[LAK on r2SCAN geometries] a-InGaZnO4 cooled at a rate of 3 × 10¹² K/s, O atom (bonded to 2 In, 1 Ga and 1 Zn; 3.58 Å from the defect) at interstitial H (charge -1; as a hydroxyl; nearest metals Ga at 2.2 Å, In at 2.5 Å, Zn at 2.6 Å, Ga at 2.7 Å and Ga at 2.8 Å) (remark: such values missed their lab check; a learned potential made the glass; it may ionize in a larger cell; metals trap two of the electrons, and in HSE06 such forms are almost never as stable as charge +1; includes a lasting rearrangement of the glass): quadrupole coupling C_Q of ¹⁷O = 4.04 MHz